{"compound": "N8 O6 P6 Sr3", "space_group": "P-3, trigonal", "system": "free carriers (electrons)", "method": "HSE06 + SOC", "thermopower at 600 K for a doping level of 1e+18 cm⁻³ [μV K⁻¹]": -549, "thermopower at 600 K for a doping level of 1e+19 cm⁻³ [μV K⁻¹]": -353, "thermopower at 600 K for a doping level of 1e+20 cm⁻³ [μV K⁻¹]": -179, "thermopower at 600 K for a doping level of 1e+21 cm⁻³ [μV K⁻¹]": -87}
{"compound": "HgSnS", "space_group": "P3m1", "system": "holes", "method": "r2SCAN + SOC", "remark": "The undoped crystal's own electrons and holes change the coefficient by 10 μV/K or more up to 10¹⁹ per cm³ at 600 K and up to 10¹⁹ at 900 K, and the second set's often at heavier doping and lower temperature too. Those values, of which some even have their sign reversed, hang on the gap, and on giving electrons and holes the same relaxation time. r2SCAN usually makes a gap too narrow. HSE06 gives these bands a gap of 0.62 eV", "thermopower at 600 K for a doping level of 1e+18 cm⁻³ [μV K⁻¹]": 99, "thermopower at 600 K for a doping level of 1e+19 cm⁻³ [μV K⁻¹]": 374, "thermopower at 600 K for a doping level of 1e+20 cm⁻³ [μV K⁻¹]": 204, "thermopower at 600 K for a doping level of 1e+21 cm⁻³ [μV K⁻¹]": 57}
{"compound": "AgHg2BS4", "space_group": "Pmn21", "system": "holes", "method": "HSE06 + SOC", "thermopower at 600 K for a doping level of 1e+18 cm⁻³ [μV K⁻¹]": 673, "thermopower at 600 K for a doping level of 1e+19 cm⁻³ [μV K⁻¹]": 475, "thermopower at 600 K for a doping level of 1e+20 cm⁻³ [μV K⁻¹]": 282, "thermopower at 600 K for a doping level of 1e+21 cm⁻³ [μV K⁻¹]": 120}
{"compound": "La3Cu3Sb4", "space_group": "I-43d", "system": "electrons", "method": "HSE06 + SOC", "thermopower at 600 K for a doping level of 1e+18 cm⁻³ [μV K⁻¹]": -281, "thermopower at 600 K for a doping level of 1e+19 cm⁻³ [μV K⁻¹]": -264, "thermopower at 600 K for a doping level of 1e+20 cm⁻³ [μV K⁻¹]": -107}
{"compound": "2H-silver aluminate", "system": "holes", "method": "HSE06 + SOC", "thermopower at 600 K for a doping level of 1e+18 cm⁻³ [μV K⁻¹]": 861, "thermopower at 600 K for a doping level of 1e+19 cm⁻³ [μV K⁻¹]": 663, "thermopower at 600 K for a doping level of 1e+20 cm⁻³ [μV K⁻¹]": 464, "thermopower at 600 K for a doping level of 1e+21 cm⁻³ [μV K⁻¹]": 264}
{"compound": "Li1 Mg1 O4 V1", "space_group": "Cmcm, orthorhombic", "system": "free carriers (electrons)", "method": "HSE06 + SOC", "thermopower at 600 K for a doping level of 1e+18 cm⁻³ [μV K⁻¹]": -809, "thermopower at 600 K for a doping level of 1e+19 cm⁻³ [μV K⁻¹]": -611, "thermopower at 600 K for a doping level of 1e+20 cm⁻³ [μV K⁻¹]": -414, "thermopower at 600 K for a doping level of 1e+21 cm⁻³ [μV K⁻¹]": -226}
{"compound": "Au2 Ba1 O4", "space_group": "I41/a, tetragonal", "system": "free carriers (electrons)", "method": "r2SCAN + SOC", "remark": "The electrons are so heavy that they may hop rather than move in bands, which the calculation assumes", "thermopower at 600 K for a doping level of 1e+18 cm⁻³ [μV K⁻¹]": -795, "thermopower at 600 K for a doping level of 1e+19 cm⁻³ [μV K⁻¹]": -596, "thermopower at 600 K for a doping level of 1e+20 cm⁻³ [μV K⁻¹]": -398, "thermopower at 600 K for a doping level of 1e+21 cm⁻³ [μV K⁻¹]": -199}
{"compound": "Ga2 Mo1 O6", "space_group": "P42/mnm, tetragonal", "system": "free carriers (electrons)", "method": "r2SCAN + SOC", "remark": "The undoped crystal's own electrons and holes change the coefficient by 10 μV/K or more up to 10¹⁸ per cm³ at 900 K, and the second set's often at heavier doping and lower temperature too. Those values hang on the gap, and on giving electrons and holes the same relaxation time. r2SCAN usually makes a gap too narrow. HSE06 gives these bands a gap of 2.00 eV", "thermopower at 600 K for a doping level of 1e+18 cm⁻³ [μV K⁻¹]": -566, "thermopower at 600 K for a doping level of 1e+19 cm⁻³ [μV K⁻¹]": -369, "thermopower at 600 K for a doping level of 1e+20 cm⁻³ [μV K⁻¹]": -184, "thermopower at 600 K for a doping level of 1e+21 cm⁻³ [μV K⁻¹]": -61}
{"compound": "Li2TeO3", "space_group": "C2/c", "system": "holes", "method": "HSE06 + SOC", "thermopower at 600 K for a doping level of 1e+18 cm⁻³ [μV K⁻¹]": 774, "thermopower at 600 K for a doping level of 1e+19 cm⁻³ [μV K⁻¹]": 575, "thermopower at 600 K for a doping level of 1e+20 cm⁻³ [μV K⁻¹]": 377, "thermopower at 600 K for a doping level of 1e+21 cm⁻³ [μV K⁻¹]": 178}
{"compound": "1:2 ordered perovskite barium calcium niobate", "system": "holes", "method": "r2SCAN + SOC", "thermopower at 600 K for a doping level of 1e+18 cm⁻³ [μV K⁻¹]": 818, "thermopower at 600 K for a doping level of 1e+19 cm⁻³ [μV K⁻¹]": 619, "thermopower at 600 K for a doping level of 1e+20 cm⁻³ [μV K⁻¹]": 421, "thermopower at 600 K for a doping level of 1e+21 cm⁻³ [μV K⁻¹]": 223}
{"compound": "Ag3 Se2 Ta1 Te2", "space_group": "Cmm2, orthorhombic", "system": "free carriers (electrons)", "method": "r2SCAN + SOC", "thermopower at 600 K for a doping level of 1e+18 cm⁻³ [μV K⁻¹]": -686, "thermopower at 600 K for a doping level of 1e+19 cm⁻³ [μV K⁻¹]": -488, "thermopower at 600 K for a doping level of 1e+20 cm⁻³ [μV K⁻¹]": -292, "thermopower at 600 K for a doping level of 1e+21 cm⁻³ [μV K⁻¹]": -107}
{"compound": "La2Ti2O5Se2", "space_group": "C2/m", "system": "electrons", "method": "HSE06 + SOC", "thermopower at 600 K for a doping level of 1e+18 cm⁻³ [μV K⁻¹]": -621, "thermopower at 600 K for a doping level of 1e+19 cm⁻³ [μV K⁻¹]": -423, "thermopower at 600 K for a doping level of 1e+20 cm⁻³ [μV K⁻¹]": -231, "thermopower at 600 K for a doping level of 1e+21 cm⁻³ [μV K⁻¹]": -87}
{"compound": "As1 Ca2 I1", "space_group": "R-3m, rhombohedral", "system": "holes", "method": "r2SCAN + SOC", "thermopower at 600 K for a doping level of 1e+18 cm⁻³ [μV K⁻¹]": 658, "thermopower at 600 K for a doping level of 1e+19 cm⁻³ [μV K⁻¹]": 461, "thermopower at 600 K for a doping level of 1e+20 cm⁻³ [μV K⁻¹]": 280, "thermopower at 600 K for a doping level of 1e+21 cm⁻³ [μV K⁻¹]": 159}
{"compound": "Cu1 P3 Sr2 Zn2", "space_group": "P63/mmc, hexagonal", "system": "free carriers (electrons)", "method": "r2SCAN + SOC", "remark": "The undoped crystal's own electrons and holes change the coefficient by 10 μV/K or more up to 10¹⁹ per cm³ at 600 K and up to 10²⁰ at 900 K, and the second set's often at heavier doping and lower temperature too. Those values, of which some even have their sign reversed, hang on the gap, and on giving electrons and holes the same relaxation time. r2SCAN usually makes a gap too narrow. HSE06 gives these bands a gap of 0.81 eV", "thermopower at 600 K for a doping level of 1e+18 cm⁻³ [μV K⁻¹]": -49, "thermopower at 600 K for a doping level of 1e+19 cm⁻³ [μV K⁻¹]": -370, "thermopower at 600 K for a doping level of 1e+20 cm⁻³ [μV K⁻¹]": -261, "thermopower at 600 K for a doping level of 1e+21 cm⁻³ [μV K⁻¹]": -113}
{"compound": "HfZr2Pd4As4", "space_group": "Pm", "system": "holes", "method": "HSE06 + SOC", "thermopower at 600 K for a doping level of 1e+18 cm⁻³ [μV K⁻¹]": -2, "thermopower at 600 K for a doping level of 1e+19 cm⁻³ [μV K⁻¹]": -2, "thermopower at 600 K for a doping level of 1e+20 cm⁻³ [μV K⁻¹]": 4, "thermopower at 600 K for a doping level of 1e+21 cm⁻³ [μV K⁻¹]": 33}
{"compound": "BiSc3S6", "space_group": "P21/m", "system": "electrons", "method": "r2SCAN + SOC", "thermopower at 600 K for a doping level of 1e+18 cm⁻³ [μV K⁻¹]": -658, "thermopower at 600 K for a doping level of 1e+19 cm⁻³ [μV K⁻¹]": -460, "thermopower at 600 K for a doping level of 1e+20 cm⁻³ [μV K⁻¹]": -266, "thermopower at 600 K for a doping level of 1e+21 cm⁻³ [μV K⁻¹]": -95}